| Compound | Space group | System | Theory | Result | experiment |
|---|---|---|---|---|---|
| CaNdNi2 | R3m | - | r²SCAN | formation enthalpy -0.19 eV per atom | - |
| LiNb3O4 | P-4m2 | no spin | r²SCAN | density 6.99 g/cm^3; cohesive energy per atom 5.84 eV per atom; N(EF) 0.628 per eV per atom | - |
| SrVO3(OH) | P1 | - | r²SCAN | average volume per atom 13.4 Å³ per atom | - |
| Ba3P2 (tribarium diphosphide) | Pnma, no. 62 | - | r²SCAN+rVV10 | computed band gap 0.77 eV | - |
| BiBaO2I | Cmcm, no. 63 | - | r²SCAN | mh* along the heaviest direction 36.54 m_0; energy separation between the highest and second-highest valence bands at the VBM k-point 0.54 eV; minimum CB to CB+1 separation ΔE_min around the CBM 0.40 eV; minimum splitting between the top two valence bands near the VBM 0.37 eV | - |
| Si: silicon with 2 O and 1 H added, in charge state −1, structure ff28cb | - | - | PBEsol | energy difference ΔE with respect to the starting configuration -0.15 eV | - |
| Ba3CaNd8Pd4O20 | Pnc2 | - | r²SCAN | average volume per atom 14.9 Å³ per atom | - |
| tetragonal barium tungsten oxide | - | - | GGA-PBEsol | formation enthalpy -2.70 eV per atom | formation enthalpy = -407.7 kcal/mol (298 K) |